- dissociation of adsorbed CH3CH(CH3)OH into CH3CH(CH2)OH* and H* on Ir(111) bearing 1.9 hexafluoroacetylacetonate per nm², 1.61 nm² cell, hfac: hexafluoroacetylacetonate: rev-vdW-DF2 (remark: this method missed its lab check on clean surfaces' barriers) forward barrier Ea,fwd, referenced to the adsorbed reactant 0.64 eV